DFT (r2SCAN) gives ordered In0.25Al0.75As0.5Sb0.5 in R3m ((0001) in-plane biaxial strain of +1.5%) (remark: without LO-TO splitting) a top zone-centre optical mode of 361 cm^-1.

DFT (r2SCAN) gives GaMg2PN4 in Pmn21 (+1.6% biaxial strain parallel to (001), zero out-of-plane strain) (remark: without LO-TO splitting) a top zone-centre optical mode of 915 cm^-1.

DFT-PBEsol gives Mg2SrP2O8 in P-3 (remark: without LO-TO splitting) a top zone-centre optical mode of 1168 cm^-1.

DFT-PBEsol gives MgZn4SSe4 in I-4m2 (-2% uniaxial strain along [001]) (remark: without LO-TO splitting) a top zone-centre optical mode of 340 cm^-1.

DFT (r2SCAN) predicts that ordered Li2Te0.5Se0.5S2 in C2/m (remark: without LO-TO splitting) has a top zone-centre optical mode of 349 cm^-1.

DFT (r2SCAN) predicts that TiSe2 (titanium diselenide) in Pbcn ((001) in-plane biaxial strain of -2.4%) (remark: without LO-TO splitting) has a top zone-centre optical mode of 322 cm^-1.

rev-vdW-DF2 gives NbO (niobium monoxide) in R-3m (remark: without LO-TO splitting) a top zone-centre optical mode of 388 cm^-1.

DFT (r2SCAN) gives ordered In0.5Ga0.5As0.25Sb0.75 in Pmm2 ((100) in-plane biaxial strain of -2%) (remark: without LO-TO splitting) a top zone-centre optical mode of 226 cm^-1.

DFT (r2SCAN) predicts that Al5N2As3 in Imm2 (remark: without LO-TO splitting) has a top zone-centre optical mode of 693 cm^-1.

PET-OMat-S (machine-learned potential) gives RbNaLiP in R3m (remark: without LO-TO splitting) a top zone-centre optical mode of 315 cm^-1.

DFT (r2SCAN) gives Ag2Cs3Cl2Br3 in I4/mmm (uniaxially strained by +2% along [110]) (remark: without LO-TO splitting) a top zone-centre optical mode of 193 cm^-1.

PET-OMAD-S (machine-learned potential) predicts that baddeleyite-type NbNO in P21/c (remark: without LO-TO splitting) has a top zone-centre optical mode of 777 cm^-1.